DFT results

Within PBE, InAlGa2P4(010) surface (Cm, monoclinic) (d_slab = 4.0 Å) is found to have a mean distance to the nearest neighbour of 2.336 Å, a distance between the film's outermost nuclei of 2.746 Å and a shortest distance between two atoms of 2.310 Å.
Within PBE, a V_{Ni}⁰ center in niccolite (NiAs) (32 atoms per supercell) is found to have a density of states within about 0.4 eV of the Fermi level of 0.588 states/eV per atom.